Calculated properties

* SiH2Br surface species on a Mo3Si(110) slab with silicon termination: r2SCAN+rVV10//rev-vdW-DF2 (remark: the same calculation in rev-vdW-DF2 missed its lab check) formation energy relative to SiH4(g), HBr(g) and H2(g) -2.10 eV
* an isolated pair of neutral Sr and Tc atoms, lowest electronic state found, spin-unrestricted: scalar-relativistic r2SCAN ⟨S**2⟩ at r = 0.7 Å 0.75, ⟨S**2⟩ at r = 0.8 Å 0.75, ⟨S**2⟩ at r = 0.9 Å 0.76, ⟨S**2⟩ at r = 1 Å 0.75, ⟨S**2⟩ at r = 1.1 Å 0.75, ⟨S**2⟩ at r = 1.2 Å 0.75
* In-doped wurtzite Al0.83Sc0.17N with In on 12.5% of cation sites, stress-free, one quasi-random Al34Sc8In6N48 cell: r2SCAN meta-GGA (remark: the same calculation in r2SCAN+rVV10 missed its lab check) thickness coupling coefficient kt² 9.6 %
* +2 charged peroxide defect (self-trapped holes) in amorphous indium gallium zinc oxide (In:Ga:Zn = 5:1:6), mean over sites at the top of the valence band: HISS (remark: a learned potential made the glass; not checked against measurements, and a related check on crystals missed) charge-state transition level (2+/0) under the CBM 1.83 eV, charge-state transition level (2+/0) referenced to the VBM 1.22 eV